First-principles data

## LaYPt2 in Amm2
HSE06 results
DOS within ~0.2 eV of EF: 0.575 states/eV per atom
mean Fermi velocity ⟨vF⟩: 5.383 10⁵ m/s

## CaCuZn2Sn in Fmm2, #42
PBEsol results
lattice parameter along the a axis: 5.846 Å
cell length b: 5.857 Å
unit-cell parameter c: 11.34 Å
calculated density: 6.038 g cm⁻³
⟨dNN⟩: 2.620 Å
mean interatomic distance between copper and its 5 nearest neighbouring atoms: 2.488 Å

## Ba2HfTaO6 in Fm-3m, #225
HSE06 results
DOS within ~0.2 eV of EF: 0.178 states/eV per atom

## NaLiH4O2BrI in Pm, #6, at a pressure of 8 GPa
LDA results
static k value: 6.4

## Mg2Au3Sb in P-3m1, #164
PBEsol results
E_form: -0.36 eV atom⁻¹

## KBiSe2 in R3m, #160, at a pressure of 3 GPa
r2SCAN results
frequency of the lowest Γ-point optical mode (negative values denote imaginary frequencies): 70.21 cm^-1
direction-averaged optical dielectric constant: 8.204
directionally averaged long-wavelength refractive index: 2.864

## SrPbSe2 in P4/mmm
WC results
frequency of the lowest Γ-point optical mode (negative values denote imaginary frequencies): 41.12 cm^-1

## Ta2NiAl3 in R-3m, #166
MACE-MPA-0 (machine-learned potential) results
frequency of the lowest Γ-point optical mode (negative values denote imaginary frequencies): 102.5 cm^-1

## CdLaYAl in F-43m, #216
MACE-MPA-0 (machine-learned potential) results
remark: without LO-TO splitting
highest-frequency Γ mode without LO–TO splitting: 179 cm^-1

## ordered In0.5Al0.5P in R3m, #160, under biaxial strain of +3% in the (11-20) plane
GFN1-xTB (tight binding) results
elastic strain energy: 16.22 meV per atom
⟨σ∥⟩ (tension positive): 3.574 GPa

## Ga2NSb in Pmc2_1, #26, at a pressure of 4 GPa
HSE06 results
theoretical energy band gap: 0.00 eV

## SrBePH in P3m1, on the lattice of CaBePH
r2SCAN results
frequency of the lowest Γ-point optical mode (negative values denote imaginary frequencies): 230.5 cm^-1